DFT results

CuGa3P2S2 (space group P-4m2) was studied in r2SCAN meta-GGA (remark: without LO-TO splitting), where its highest zone-center phonon frequency equals 391 cm⁻¹.
Mg2Zn3S4Se (space group I-4m2) was studied in MACE-MPA-0+D3(BJ) (machine-learned potential) (remark: without LO-TO splitting), where its highest zone-center phonon frequency equals 371 cm⁻¹.
RuSn2 (space group I4/mcm) (ε_biax = -1% in the (110) plane) was studied in PET-OMAD-S (machine-learned potential) (remark: without LO-TO splitting), where its highest zone-center phonon frequency equals 242 cm⁻¹.
Within r2SCAN meta-GGA, β-Al2TiO5 (space group Cmcm) (+2.4% uniaxial strain along [010]) (remark: without LO-TO splitting) is found to have a highest zone-center phonon frequency of 871 cm⁻¹.